| Crystal | Symmetry | Method | Result |
|---|---|---|---|
| GeIrS | P2$_{1}$/c, monoclinic | DFT-PBE | calculated minimum direct band gap 0.95 eV |
| Mg$_{7}$Ni$_{5}$O$_{9}$(OH)$_{3}$F$_{3}$ | P3m1, trigonal | r2SCAN+U | calculated minimum direct band gap 2.30 eV |
| Zn$_{4}$MnN$_{4}$F | I-4, tetragonal | DFT-HSE06 | calculated minimum direct band gap 2.36 eV |
| K2NiF4-type K$_{2}$ZnF$_{4}$ | - | DFT-HSE06 | calculated minimum direct band gap 7.97 eV; crystal density 3.33 g/cm³; ΔE vs. competing phases -5 meV per atom |
| BiRhS | P213 | DFT-HSE06 | calculated minimum direct band gap 1.31 eV |
| TiBAsO$_{6}$ | Ima2, orthorhombic | DFT-HSE06 | calculated minimum direct band gap 5.41 eV; crystal density 3.30 g/cm³; ΔE vs. competing phases 46 meV per atom |
| BiB3O3S3 | R3 | HSE06+D3 | calculated minimum direct band gap 2.48 eV; calculated electronic band gap E$_{g}$ with SOC included 1.52 eV; crystal density 3.73 g/cm³; ΔE vs. competing phases 97 meV per atom |
| AlMoF$_{6}$ | C2/m, monoclinic | r2SCAN+U | calculated minimum direct band gap 4.63 eV |